Calculated properties

Calculations on Pt5NbTi4 (P4/mmm) with r2SCAN yield an elastic tensor component C11 of 406 GPa, an elastic tensor component C12 of 77.2 GPa, an elastic tensor component C13 of 157 GPa, an elastic tensor component C33 of 371 GPa, an elastic tensor component C44 of 119 GPa and an elastic tensor component C66 of 49.9 GPa. Calculations on Mn2OF2 (P1) with r2SCAN+U yield an electron effective mass for density of states calculations of 0.38 m0, an effective density of states in the conduction band at 300 K of 5.9e+18 cm^-3, an energy separation to the next conduction band of the same spin of 1.86 eV, an opposite-spin CB edge relative to the overall CB minimum of 0.02 eV, a hole density-of-states effective mass of 11 m0 and an effective density of states in the valence band at 300 K of 9.2e+20 cm^-3. Calculations on Mn2NiO4 (P1) with HSE06 yield a calculated smallest valence-to-conduction band separation at the same k-point of 1.78 eV. With r2SCAN, we obtain for CuNi (Pmma) a Ni-site Vzz of 0.86 ×10²¹ V/m², a quadrupole asymmetry parameter for nickel of 0.44, a magnitude of CQ(Ni) of 3.38 MHz, a Ni NQR frequency ν_NQR (highest line) of 1.74 MHz, a Cu-site Vzz of 0.57 ×10²¹ V/m² and a quadrupole asymmetry parameter for copper of 0.01. Calculations on InAuAgZr (F-43m) with r2SCAN yield an average Bader charge of Zr of 1.63 e, an average Bader charge of Ag of -0.65 e, an average Bader charge of Au of -1.29 e and an average Bader charge of In of 0.32 e. With r2SCAN, we obtain for SrAg2SiS4 (I222) an average Bader charge of Ag of 0.40 e, an average Bader charge of Sr of 1.60 e, an average Bader charge of Si of 2.69 e and an average Bader charge of S of -1.27 e. With r2SCAN, we obtain for TiV2Ni (P4mm) an interband ε2 at 3 eV of 20 and an interband ε2 at 5 eV of 11. With r2SCAN, we obtain for Pr2O2CN2 (P-3m1) a 2p orbital population per N atom (occupied states) of 3.9 and a centre of gravity of the occupied N 2p states with respect to the top of the valence band of -2.72 eV. Calculations on LuSnSbO6 (P312) with r2SCAN yield an average Bader charge of Lu of 2.32 e, an average Bader charge of Sn of 2.57 e, an average Bader charge of Sb of 3.06 e and an average Bader charge of O of -1.32 e. Calculations on Co2Ba2Ge2C (P-1) with r2SCAN yield a plasma frequency ωp of 2.82 eV, an rms Fermi velocity ⟨v_F²⟩^(1/2) of 3.75 ×10⁵ m/s, a figure of merit ρ0λ of 24.6 ×10⁻¹⁶ Ω m², a minimum plasma frequency of 1.62 eV, a maximum plasma energy ħω_p of 3.78 eV and a ρλ product along the best axis of 14.5 ×10⁻¹⁶ Ω m². Calculations on GaH2Br5 (P1) with r2SCAN+rVV10 yield a ΔE(VB1–VB2) of 0.11 eV. Calculations on NiCr3P4 (Pm) with r2SCAN (remark: metallic, and in good metals electrons carry most of the heat) yield a Pugh ratio (K/G) of 1.06, a longitudinal speed of sound of 6.72 km/s, a transverse wave speed cT of 4.34 km/s, an average speed of sound of 4.77 km/s, a Debye temperature of 609 K and a glass limit of κ_lat of 1.6 W/m-K. Calculations on SnAuGd (P63mc) with r2SCAN yield a 5s orbital population per Sn atom (occupied states) of 1.4, an occupied Sn 5s band center relative to the Fermi level of -8.09 eV, a 5p orbital population per Sn atom (occupied states) of 3.1 and an occupied Sn 5p band center relative to the Fermi level of -3.01 eV. With r2SCAN, we obtain for Sn4Na9 (P63/mmc) a mean Bader atomic volume of sodium of 11.8 Å3 and a mean Bader atomic volume of tin of 64.3 Å3. Calculations on AmCu6O8Cl (Fm-3m) with r2SCAN yield an average volume per atom of 12 Å³/atom. With HSE06, we obtain for NpK2Br4Cl2 (C2/m) a calculated smallest valence-to-conduction band separation at the same k-point of 3.37 eV.